InGaAl2As2Sb2 (space group Fmm2)
functional: r²SCAN
m$_h$* (harmonic average over directions): 0.142 m0

YScInN3 (space group Imm2)
functional: GGA-PBE
m$_h$* (harmonic average over directions): 0.634 m0
polycrystalline shear modulus in the Voigt-Reuss-Hill approximation: 96.06 GPa
Young's modulus (Voigt–Reuss–Hill average): 241.8 GPa
Poisson's ratio (Voigt–Reuss–Hill average): 0.258
longitudinal wave velocity of the polycrystalline aggregate: 6.940 km s⁻¹

Na$_3$Li$_3$Cl$_4$I$_2$ (space group P2/m, monoclinic)
functional: GGA-PBEsol
m$_h$* (harmonic average over directions): 0.621 m0
polycrystalline shear modulus in the Voigt-Reuss-Hill approximation: 14.35 GPa
Young's modulus (Voigt–Reuss–Hill average): 36.34 GPa

Ga$_2$Al$_2$P$_3$N (space group I$\bar{4}$2m, tetragonal)
functional: PW91
m$_h$* (harmonic average over directions): 0.554 m0

TaNb$_3$N$_4$ (space group C2, monoclinic)
functional: GGA-PBE
remark: doubtful
m$_h$* (harmonic average over directions): 0.844 m0

SnGeS$_4$, isolated sheet
functional: SCAN
m$_h$* (harmonic average over directions): 0.457 m0

2H-SnS$_2$ (space group P$\bar{3}$m1, trigonal)
functional: PBE+D3
m$_h$* (harmonic average over directions): 0.684 m0

InGa$_2$Al$_2$As$_5$ (space group Cm, monoclinic)
functional: LAK
m$_h$* (harmonic average over directions): 0.206 m0

Ge$_3$HfSi$_2$N$_8$ (space group C2, monoclinic)
functional: LDA
remark: doubtful
m$_h$* (harmonic average over directions): 1.520 m0

LaSiGeTaO$_8$ (space group I$\bar{4}$m2, tetragonal)
functional: r²SCAN
remark: doubtful
m$_h$* (harmonic average over directions): 0.997 m0

YGaO$_3$ (space group R$\bar{3}$c, rhombohedral)
functional: revPBE
m$_h$* (harmonic average over directions): 1.308 m0

WMoS$_2$Se$_2$ (space group Cm, monoclinic), isolated sheet, 1-layer
functional: LDA
m$_h$* (harmonic average over directions): 0.476 m0